Computed values

tetragonal LaAlSi (#109) by DFT (r2SCAN) -> main component V$_{zz}$ of the EFG tensor at La 1.28 ×10²¹ V/m², EFG asymmetry parameter η at the La site 0.85, La quadrupolar coupling constant C$_{Q}$ (absolute value) 6.39 MHz, highest-frequency La NQR line 1.26 MHz, main component V$_{zz}$ of the EFG tensor at Al 0.39 ×10²¹ V/m², EFG asymmetry parameter η at the Al site 0.94
monoclinic Cs$_{6}$ZnFeO$_{5}$ (#8) by r²SCAN+U+rVV10 -> main component V$_{zz}$ of the EFG tensor at Zn 20.1 ×10²¹ V/m², EFG asymmetry parameter η at the Zn site 0.19, Zn quadrupolar coupling constant C$_{Q}$ (absolute value) 59.4 MHz, highest-frequency Zn NQR line 17.7 MHz, main component V$_{zz}$ of the EFG tensor at Fe 6.72 ×10²¹ V/m², EFG asymmetry parameter η at the Fe site 0.43